galena (lead sulfide) in Fm-3m, No. 225, substitutional palladium impurity at the lead site by HSE06 -> nearest-neighbour distance dNN of Pd (neighbour: S), charge 0 2.43 Å, off-centre displacement of the Pd atom at charge 0 0.01 Å, nearest-neighbour distance dNN of Pd (neighbour: S), charge -2 2.42 Å, off-centre displacement of the Pd atom at charge -2 1.48 Å
hexagonal cadmium sulfide, substitutional palladium impurity at the cadmium site by DD-RSH-CAM -> nearest-neighbour distance dNN of Pd (neighbour: S), charge +1 2.38 Å, off-centre displacement of the Pd atom at charge +1 0.02 Å, nearest-neighbour distance dNN of Pd (neighbour: S), charge 0 2.44 Å, off-centre displacement of the Pd atom at charge 0 0.17 Å, nearest-neighbour distance dNN of Pd (neighbour: S), charge -1 2.40 Å, off-centre displacement of the Pd atom at charge -1 0.51 Å
cubic zinc sulfide, substitutional palladium impurity at the zinc site by DD-RSH-CAM -> nearest-neighbour distance dNN of Pd (neighbour: S), charge +1 2.35 Å, off-centre displacement of the Pd atom at charge +1 0.05 Å, nearest-neighbour distance dNN of Pd (neighbour: S), charge 0 2.37 Å, off-centre displacement of the Pd atom at charge 0 0.23 Å, nearest-neighbour distance dNN of Pd (neighbour: S), charge -1 2.39 Å, off-centre displacement of the Pd atom at charge -1 0.05 Å
ordered GeSe0.25S0.75 in P-1, No. 2, palladium interstitial defect, ordered phase of the alloy by HSE06 -> nearest-neighbour distance dNN of Pd (neighbour: S), charge +2 2.36 Å, nearest-neighbour distance dNN of Pd (neighbour: S), charge +1 2.34 Å, nearest-neighbour distance dNN of Pd (neighbour: S), charge 0 2.29 Å